crystal, system, theory, remark, "highest value over 28 sites of the oxygen K-edge X-ray absorption onset shift, referenced to the same atom without the defect [eV]", 1σ scatter of the energy shift of the O K-edge XAS onset over 28 sites [eV], "O K-edge onset shift relative to the same atom without the defect, averaged over the 9 sites bonded to 2 In and 1 Zn [eV]", "O K-edge XAS onset shift versus the same atom in the defect-free cell, averaged over 8 sites with 3 In neighbours [eV]", "O K-edge onset shift relative to the same atom without the defect, averaged over the 6 sites bonded to 1 In and 2 Zn [eV]", "O K-edge XAS onset shift versus the same atom in the defect-free cell, averaged over 4 sites with 3 Zn neighbours [eV]"
amorphous In-Zn-O with In:Zn = 1:1, hydroxyl's O at interstitial H (charge +1), r2SCAN with half a core hole, such values missed their lab check; a learned potential made the glass; some sites aren't minima in HSE06; some sites include a lasting rearrangement of the glass, 2.74, 0.36, 1.91, 1.97, 2.16, 2.00